First-principles data

Calculations on Cu6AlGe (copper aluminum germanide) (Pmm2) with r2SCAN (remark: metallic, and in good metals electrons carry most of the heat) yield a κel at 300 K from the Wiedemann–Franz relation of 110 W m-1 K-1, a bulk/shear modulus ratio of 2.52, a vl of 5.26 km/s, a shear sound velocity of 2.68 km/s, an average sound velocity of 3.00 km/s, a θD of 388 K and a minimal lattice thermal conductivity (k_min) of 1.1 W m-1 K-1.
Calculations on the Sc-Ru-Pd compound Sc2RuPd (P4/mmm) with r2SCAN (remark: metallic, and in good metals electrons carry most of the heat) yield a κel at 300 K from the Wiedemann–Franz relation of 130 W m-1 K-1, a bulk/shear modulus ratio of 2.14, a vl of 5.53 km/s, a shear sound velocity of 2.96 km/s, an average sound velocity of 3.31 km/s, a θD of 383 K and a minimal lattice thermal conductivity (k_min) of 0.96 W m-1 K-1.
With r2SCAN, we obtain for Ti2WSi2 (titanium tungsten silicide) (P4/mbm) (remark: metallic, and in good metals electrons carry most of the heat) a κel at 300 K from the Wiedemann–Franz relation of 23 W m-1 K-1, a bulk/shear modulus ratio of 1.54, a vl of 6.86 km/s, a shear sound velocity of 4.05 km/s, an average sound velocity of 4.49 km/s, a θD of 546 K and a minimal lattice thermal conductivity (k_min) of 1.4 W m-1 K-1.
Calculations on the La-Au-In compound LaAuIn (P-62m) with r2SCAN (remark: metallic, and in good metals electrons carry most of the heat) yield a κel at 300 K from the Wiedemann–Franz relation of 16 W m-1 K-1, a bulk/shear modulus ratio of 2.22, a vl of 3.56 km/s, a shear sound velocity of 1.89 km/s, an average sound velocity of 2.11 km/s, a θD of 213 K and a minimal lattice thermal conductivity (k_min) of 0.47 W m-1 K-1.